First-principles data

In5Ga3Te4Se4 (space group P3m1), As substituting for Se (site 2 of 4), 1 in 12; rVV10; energy of substitution 1.01 eV
Ca2Ir3AuGe4 (space group P-4m2), neutral Xe interstitial, 30-atom cell, from the pure elements; DFT-PBEsol; formation enthalpy 6.82 eV
Nb$_2$Pd (space group P4/nmm, no. 129), Li$_{Pd}$ defect, sublattice concentration 1/8; HSE12s; DOS near E$_F$ (about ±0.4 eV) 0.678 states/eV per atom
VIrAl$_2$ (space group Fm$\bar{3}$m, no. 225); DFT-PBEsol; C$_{12}$ 148.4 GPa; C$_{44}$ 140.6 GPa; highest spin magnetic moment among all atomic sites 2.138 μ_B; magnetocrystalline anisotropy energy E$_{MCA}$ (positive favors an easy axis) 0.000 meV/atom; magnetocrystalline anisotropy energy density (positive for an easy axis) 0.000 MJ/m³; orbital magnetic moment μ$_L$ of the most magnetic species 0.039 μ_B